Calculated properties

compound & space group & system & functional & result \\
\hline
AsF5 & P63/mmc & - & r²SCAN+rVV10 & E$_{f}$ -2.25 eV atom⁻¹ \\
hexagonal RuSb & P6$_{3}$/mmc, no. 194 & - & r²SCAN+rVV10 & E$_{f}$ -0.09 eV atom⁻¹ \\
tetragonal Mn$_{2}$Co$_{3}$Be$_{20}$Al$_{5}$ & I$\bar{4}$m2, no. 119 & - & r²SCAN & bulk modulus B 144 GPa \\
cubic Sc$_{3}$Rh$_{4}$TiTe$_{4}$ & P$\bar{4}$3m, no. 215 & - & r²SCAN & magnetic moment 0.08 μ_B/atom \\
trigonal V$_{2}$OF$_{2}$ & P$\bar{3}$m1, no. 164 & - & HSE & calculated smallest valence-to-conduction band separation at the same k-point 4.13 eV \\
rhombohedral HfZrSn$_{2}$O$_{6}$ & R3, no. 146 & - & r²SCAN+rVV10 & volumetric mass density 5.85 g/cm3; E$_{hull}$ (compound itself excluded from the hull) 157 meV/atom; energy of cohesion 6.40 eV atom⁻¹ \\
ScZrPt2GeAs & P21/m & - & r²SCAN+D4 & magnetic moment 0.00 μ_B/atom \\
trigonal PdIn$_{2}$GeTe$_{5}$ & P3m1, no. 156 & - & r²SCAN+rVV10 & magnetic moment 0.00 μ_B/atom \\
monoclinic Ba$_{4}$SnC$_{3}$ & C2/m, no. 12 & - & HSE & calculated electronic band gap 0.56 eV \\
cubic ordered Cs$_{1.75}$Li$_{1.25}$As$_{7}$ & Fd$\bar{3}$m, no. 227 & - & HSE & calculated smallest valence-to-conduction band separation at the same k-point 1.85 eV; volumetric mass density 3.06 g/cm3 \\
cubic Nb$_{6}$NiAl & Pm$\bar{3}$, no. 200 & (110) surface plane & r²SCAN & surface energy σ 2.42 J/m² \\
Mg2AlNbO6 & R3 & - & r²SCAN & magnetic moment 0.00 μ_B/atom \\